Calculated properties

At the r2SCAN level, SrCa2O3 (#164) shows an E_form of -3.12 eV per atom.

At the r²SCAN+rVV10 level, Cd8Zn23PtTe32 (#111) shows an E_form of -0.48 eV per atom.

At the r2SCAN level, TbTaO4 (terbium tantalate) (#15) shows an E_form of -3.57 eV per atom.

According to r2SCAN, CaAs2O6 (P-31m) has an E_form of -1.94 eV per atom.